First-principles data

Na atom dissolved interstitially in amorphous Si2N2O, q = +1, EF = Eg/2 above the VBM, average of the lowest-energy sites of all cells; r2SCAN+rVV10 on r2SCAN geometries (remark: not checked against measurements; a learned potential made the glass; the guest binds to a flaw of the glass in some cells); solution energy (against bulk Na) -1.51 eV; solution energy (against a free Na atom) -2.65 eV
short-circuited Mo(110)/Hf0.5Zr0.5O2(001)/Mo(110) capacitor with a polar Pca2_1 film, 8 cation planes thick, ordered alloy, bcc Mo strained to fit the film, abrupt single-domain model, polarization counted from cubic fluorite, polarized from bottom to top, with one O vacancy between cation planes 5 and 6 from the bottom, on a site that is fourfold in the bulk, one per 79 Å², neutral cell; r2SCAN+rVV10 (remark: not checked against measurements); vacancy formation energy (relative to O2 at 0 K, uncorrected) 6.49 eV; number of electrons that the defect gives the bottom electrode's own atoms (Bader) 0.00; number of electrons that the defect gives the top electrode's own atoms (Bader) 0.00
substitutional nitrogen impurity (N_O) in amorphous In-Ga-Zn-O of composition In:Ga:Zn = 5:1:6, at EF = E_CBM, against ½N2 and ½O2; r2SCAN (remark: a learned potential made the glass; not checked against measurements, and a related check on crystals missed); standard deviation over sites of the formation energy (charge +1) 0.44 eV; standard deviation over sites of the formation energy (charge -1) 0.28 eV
HfO2 on (110) GaAs, Hf atom (bonded to 5 O at 1.89 to 2.23 Å; 1.4 Å into the amorphous HfO2 from the interface) in a stack; PBEsol ΔSCF on HSE06 geometries (remark: atoms' shifts narrowly missed their lab check; one small model of the interface; the frozen core made Hf's shifts 21% too large in test molecules); core-level Hf 4f binding-energy shift (relative to the mean line inside the amorphous HfO2) -0.78 eV; initial-state part of the Hf 4f shift (relative to the mean line inside the amorphous HfO2) -0.65 eV; final-state (screening) part of the Hf 4f shift (relative to the mean line inside the amorphous HfO2) -0.13 eV
AlN, hafnium substitutional on aluminum, chemical potentials referenced to the elemental phases; r2SCAN with HSE06 band edges (remark: not checked against measurements); formation energy with Fermi level in mid gap 0.58 eV; most stable charge with Fermi level in mid gap 1 e
Si–Si bond cleavage in the silicon cluster model Si(OH)3-SiH3 by aqueous HO2⁻ with the O–O bond left intact, with 3 extra explicit water molecules and 1 M etchant, via an associative route; DLPNO-CCSD(T)/CBS//B3LYP-D4 plus ωB97M-V/SMD solvation (remark: this method missed its lab check); Gibbs energy of the reactant complex relative to the separated reactants (25 °C) -16.4 kJ/mol; Gibbs energy of the first transition state relative to the separated reactants (Si-O forms, 25 °C) 20.4 kJ/mol; Gibbs energy of the first intermediate relative to the separated reactants (adduct, 25 °C) 0.6 kJ/mol; Gibbs energy of the second transition state relative to the separated reactants (Si-Si breaks, 25 °C) 33.1 kJ/mol; Gibbs energy of the second intermediate relative to the separated reactants (with the bond broken and a new group on the center, 25 °C) 0.9 kJ/mol; Gibbs energy of the third transition state relative to the separated reactants (H transfer, 25 °C) 5.4 kJ/mol
PtF6* ⟶ PtF5* + F* at the Si-terminated (011) facet of PtSi (lattice constants b < a < c); optB88-vdW//rev-vdW-DF2 (remark: this method puts whole depositions too far uphill); reaction energy (each species adsorbed separately) -2.47 eV
SiO2 (amorphous, 4.1 surface OH per nm²), O atom (in C4H11O3Si; bonded to C and Si; accepting an H bond from O) of the adsorbed product of the step O-Si(OEt)3* + H2O → O-Si(OH)(OEt)2* + EtOH (earlier: Si(OEt)4 binds at O-H and loses OEt as EtOH), θ = 0.69 nm⁻²; PBEsol ΔSCF on r2SCAN+rVV10 geometries (remark: its lab check passed, but had no case like this; one small patch, and a learned potential made the glass; the surface is metastable, as it has a lower form; the product may have lower forms); core-level O 1s binding energy (from the vacuum level of the adsorbate-free surface, calibrated to one measured line) 538.17 eV; core-level O 1s binding-energy shift (relative to the substrate's own line) 0.01 eV
Ge, substitutional cadmium dopant, 1E20 defects/cc, defect charge -2, free-carrier scattering off; PBEsol (partly with r2SCAN force constants) + T-matrix and Boltzmann transport (remark: the same calculation in r2SCAN missed its lab check on dopants that give free carriers; the host's gap nearly or wholly closes in this functional; sensitive to a small gap between the defect's levels); reduction of the lattice thermal conductivity at 300 K 39 %; added thermal resistivity at 300 K 13 m K/kW
hydrogenated amorphous silicon carbide (SiC:H) with 42% H (modelled as Si40C44H60), reaction Si-Si + HF → Si-F + H-Si of one molecule with one Si-Si bond, at one 2.21 Å bond picked as typical, with the attacked Si bonded to 1 H, 2 C and 1 Si, and the leaving Si to 3 C and 1 Si at angles of 88°, 100° and 115° to the bond; PBE0-D3(BJ) on r2SCAN+rVV10 geometries (remark: the glass is a bond-switching model; the attacked bond doesn't fully break); computed gap of the cell at Γ (at the transition state) 4.28 eV; computed gap of the cell at Γ (in the product) 4.15 eV
MoCl5 adsorbed on Mo(110) precovered with 10.7 Si per nm², 1.12 nm² cell; optB88-vdW//rev-vdW-DF2 (remark: the same calculation in rev-vdW-DF2 missed its lab check on clean surfaces; an adsorbed state may be short-lived; it may split as it lands); adsorption energy (negative if bound) -2.57 eV; change in adsorption energy from the clean surface (positive if weaker) 3.60 eV
pristine ruthenium (0001) substrate, surface Ru atom (bonded to 9 Ru, and to C of the adsorbate; level with the adsorbate-free surface's top heavy atom; one of 3 alike) beside the adsorbed product of the step OMe* → O* + CH3* (earlier: OMe is adsorbed alone), θ = 0.99 nm⁻²; PBEsol ΔSCF on r2SCAN+rVV10 geometries (remark: the product may have lower forms); core-level Ru 3d5/2 binding energy (from the Fermi level, calibrated to one measured line) 279.83 eV; core-level Ru 3d5/2 binding-energy shift (relative to the substrate's own line) -0.16 eV
the gas-phase addition MoO2Br2 + SiH4 → MoO(SiH3)(OH)Br2; r2SCAN-D4//ωB97X-D3(BJ) (remark: not checked against measurements); reaction enthalpy at 298 K 52.9 kJ/mol
reaction Al(acac)(CH3)2* → Al(CH3)2* + acac* on Al-terminated θ-CuAl2(001), acac: acetylacetonate; harmonic transition-state theory on r2SCAN+rVV10//rev-vdW-DF2 (remark: the same calculation in rev-vdW-DF2 missed its lab check on barriers); log10 of the forward rate constant in s⁻¹ (200 °C) 4.5; log10 of the forward rate constant in s⁻¹ (300 °C) 6.0; log10 of the forward rate constant in s⁻¹ (400 °C) 7.0; log10 of the reaction probability per collision from the gas (300 °C) 0.0
interstitial fluorine in amorphous indium gallium zinc oxide (In:Ga:Zn = 1:1:2), fluoride site at q = -1, bond lengths F–Ga 2.05 Å and F–In 2.15 Å, EF at the CBM, referenced to ½F2; HSE06 (relaxed in HSE06) (remark: a learned potential made the glass; not checked against measurements; one site in one model); formation energy (charge -1) -2.79 eV
initially clean anatase TiO2(101) after substitution of 2.6 O atoms per nm², each by 2 F, reaction O(surface) + 2 HF(g) → 2 F(surface) + H2O(g), in-plane supercell area: 1.16 nm2; rev-vdW-DF2//r2SCAN+rVV10 (remark: not checked against measurements); mean reaction energy (from zero up to this coverage) -1.31 eV; mean reaction energy (from 1.7 per nm² up to this coverage) -1.29 eV
ferroelectric orthorhombic HfO2, aluminum interstitial; DD-RSH-CAM; distance from the Al atom to its nearest neighbour, O (charge +3) 1.80 Å; distance from the Al atom to its nearest neighbour, O (charge +1) 1.78 Å; distance from the Al atom to its nearest neighbour, O (charge -1) 1.82 Å
pristine rhodium (111) substrate, F atom (bonded to C; F-C 1.35 Å; one of 4 alike) of intact adsorbed hexafluorobutadiene, θ = 1.01 nm⁻²; RPBE ΔSCF on r2SCAN+rVV10 geometries (remark: not checked against measurements); core-level F 1s binding-energy shift (relative to F bonded to C in gaseous C4F6, 1.31 Å from its heavy neighbour, after adding the adsorbate-free surface's work function) -4.20 eV
AlHMe2 adsorbed on bare RuAl(110), 1.00 intact molecules per nm²; r2SCAN+rVV10 (remark: this method missed its lab check; partly dissociated, with a bond stretched by over 18%; counts from the monomer, though the vapour can be largely dimers; at best metastable, as a reacted form is lower in r2SCAN+rVV10); adsorption energy (negative if bound) -2.87 eV
4H-CSi, scandium substitutional on carbon, 4H phase, off-center Sc_C(h) in the +1 charge state, akin to a vacancy-interstitial complex, without electron-phonon scattering, orientationally averaged; r2SCAN + T-matrix and Boltzmann transport (remark: this method missed its lab check on dopants that give free carriers; the defect's scattering is probably a little low); lattice thermal conductivity at 300 K (1e17 defects/cm³) 427 W/(m K); lattice thermal conductivity at 300 K (1e18 defects/cm³) 413 W/(m K); lattice thermal conductivity at 300 K (1e19 defects/cm³) 331 W/(m K); lattice thermal conductivity at 300 K (1e20 defects/cm³) 175 W/(m K)
clean (100) surface of silicon with p(2×2) ordering of buckled dimers, surface Si atom (bonded to 2 Si, and to O of the adsorbate; 0.5 Å below the adsorbate-free surface's top heavy atom) beside reacted N2O (split into N2 (with no bond to the surface) and O (on Si)), θ = 0.85 nm⁻²; r2SCAN+rVV10 (remark: other products may be lower); bond length Si-Si 2.31 Å; bond length Si-O (to the adsorbate) 1.62 Å
InGaZnO4 with an amorphous structure, O atom (bonded to 3 Ga; 3.94 Å from the defect) at an O vacancy (charge 0; the missing O was bonded to 2 Ga and 1 Zn; nearest metals Ga at 1.1 Å, Zn at 2.1 Å, Ga at 2.8 Å, Ga at 3.0 Å and Ga at 3.2 Å); HSE06 on r2SCAN geometries (remark: such values missed their lab check; a learned potential made the glass); quadrupole coupling C_Q of ¹⁷O 6.48 MHz
GaN, nitrogen antisite on the gallium site, charge 0, atom: N with 3 Ga at 1.84 Å, 2.7 Å from the defect; HSE06 ΔSCF on r2SCAN geometries (remark: such values missed their lab check); core-level N 1s binding-energy shift (relative to the perfect crystal) -1.82 eV
Hf0.5Zr0.5O2:Sm (12.5 cat%) in the monoclinic P21/c phase with compensating V_O on 3.12% of sites, fully relaxed, single Hf14Zr14Sm4O62 SQS; HSE06; mean static permittivity (at fixed strain) 18.4; lowest principal static permittivity (at fixed strain) 16.0; middle principal static permittivity (at fixed strain) 18.8; highest principal static permittivity (at fixed strain) 20.4